Computed values

crystal  symmetry  method  result
Na2InAlF6  R3  r2SCAN  number of 5s electrons per indium atom in filled states 1.8; occupied In 5s band centre relative to the VBM -1.14 eV; number of 5p electrons per indium atom in filled states 0.4; occupied In 5p band centre relative to the VBM -3.96 eV; number of 3p electrons per aluminum atom in filled states 0.5; occupied Al 3p band centre relative to the VBM -5.10 eV
C12H28O4P2S4  P-1  r²SCAN+rVV10  number of 2p electrons per carbon atom in filled states 3.0; occupied C 2p band centre relative to the VBM -4.50 eV; number of 1s electrons per hydrogen atom in filled states 0.7; occupied H 1s band centre relative to the VBM -4.49 eV; number of 3p electrons per phosphorus atom in filled states 1.6; occupied P 3p band centre relative to the VBM -6.25 eV
monoclinic Sr₃Au₄Bi₂  C2/m, No. 12  r²SCAN+rVV10  number of 5d electrons per gold atom in filled states 9.8; centre of gravity of the occupied Au 5d states with respect to the Fermi energy -4.20 eV; number of 6s electrons per bismuth atom in filled states 1.8; centre of gravity of the occupied Bi 6s states with respect to the Fermi energy -10.86 eV; number of 6p electrons per bismuth atom in filled states 4.3; centre of gravity of the occupied Bi 6p states with respect to the Fermi energy -2.16 eV
RbNa2PuI6  R3  r²SCAN+U  number of 4p electrons per rubidium atom in filled states 6.0; occupied Rb 4p band centre relative to the VBM -9.98 eV; number of 6d electrons per plutonium atom in filled states 2.0; number of 5f electrons per plutonium atom in filled states 5.3; occupied Pu 5f band centre relative to the VBM -0.74 eV; number of 5p electrons per iodine atom in filled states 5.5
tetragonal KMgCl₂F  P4/mmm, No. 123  r2SCAN  number of 3p electrons per potassium atom in filled states 6.0; occupied K 3p band centre relative to the VBM -11.05 eV; number of 3p electrons per chlorine atom in filled states 5.8; occupied Cl 3p band centre relative to the VBM -1.07 eV; number of 2p electrons per fluorine atom in filled states 5.9; occupied F 2p band centre relative to the VBM -2.59 eV
monoclinic CuAuSe₃S  P2₁/m, No. 11  r2SCAN  number of 3p electrons per sulfur atom in filled states 4.7; occupied S 3p band centre relative to the VBM -3.61 eV
Ho3Pd2Ga9  Immm  r2SCAN  number of 4p electrons per gallium atom in filled states 2.2; centre of gravity of the occupied Ga 4p states with respect to the Fermi energy -3.97 eV
monoclinic Pb₂GeF₈  C2/m, No. 12  r2SCAN  number of 6s electrons per lead atom in filled states 1.9; occupied Pb 6s band centre relative to the VBM -3.97 eV; number of 6p electrons per lead atom in filled states 0.6; occupied Pb 6p band centre relative to the VBM -3.19 eV; number of 4s electrons per germanium atom in filled states 0.5; occupied Ge 4s band centre relative to the VBM -7.97 eV
triclinic NaMnBr₅  P1̄, No. 2  r²SCAN+U+rVV10  number of 3d electrons per manganese atom in filled states 5.2; occupied Mn 3d band centre relative to the VBM -4.06 eV; number of 4p electrons per bromine atom in filled states 5.4; occupied Br 4p band centre relative to the VBM -1.89 eV
monoclinic C₆H₈CdN₆O₆  P2₁/c, No. 14  r²SCAN+rVV10  number of 4d electrons per cadmium atom in filled states 10; occupied Cd 4d band centre relative to the VBM -5.60 eV; number of 2p electrons per carbon atom in filled states 2.2; occupied C 2p band centre relative to the VBM -5.28 eV; number of 2p electrons per oxygen atom in filled states 4.9; occupied O 2p band centre relative to the VBM -2.87 eV
tetragonal Mn₂RhIr₉  P4/mmm, No. 123  r2SCAN  number of 3d electrons per manganese atom in filled states 5.6; centre of gravity of the occupied Mn 3d states with respect to the Fermi energy -2.97 eV; number of 4d electrons per rhodium atom in filled states 8.1; centre of gravity of the occupied Rh 4d states with respect to the Fermi energy -3.70 eV; number of 5d electrons per iridium atom in filled states 7.9; centre of gravity of the occupied Ir 5d states with respect to the Fermi energy -3.67 eV
monoclinic SbBrO₂F₆  P2/c, No. 13  r²SCAN+rVV10  number of 2p electrons per oxygen atom in filled states 4.4; occupied O 2p band centre relative to the VBM -1.75 eV; number of 2p electrons per fluorine atom in filled states 5.6; occupied F 2p band centre relative to the VBM -1.75 eV
tetragonal Ta₅MnRu₄  P4/mmm, No. 123  r2SCAN  number of 5d electrons per tantalum atom in filled states 3.8; centre of gravity of the occupied Ta 5d states with respect to the Fermi energy -3.34 eV; number of 3d electrons per manganese atom in filled states 6.0; centre of gravity of the occupied Mn 3d states with respect to the Fermi energy -2.27 eV; number of 4d electrons per ruthenium atom in filled states 7.3; centre of gravity of the occupied Ru 4d states with respect to the Fermi energy -3.37 eV
LiVO(AsO4)  Pnma  r²SCAN+U  number of 2p electrons per oxygen atom in filled states 5.0; occupied O 2p band centre relative to the VBM -3.83 eV
Ac2O2Te  I4/mmm  r2SCAN  number of 5s electrons per tellurium atom in filled states 1.6; occupied Te 5s band centre relative to the VBM -9.66 eV; number of 5p electrons per tellurium atom in filled states 4.5; occupied Te 5p band centre relative to the VBM -1.19 eV
Pd7SbTe2  I4/mmm  r2SCAN  number of 4d electrons per palladium atom in filled states 9.3; centre of gravity of the occupied Pd 4d states with respect to the Fermi energy -3.02 eV; number of 5s electrons per antimony atom in filled states 1.6; centre of gravity of the occupied Sb 5s states with respect to the Fermi energy -10.27 eV; number of 5p electrons per antimony atom in filled states 3.2; centre of gravity of the occupied Sb 5p states with respect to the Fermi energy -4.59 eV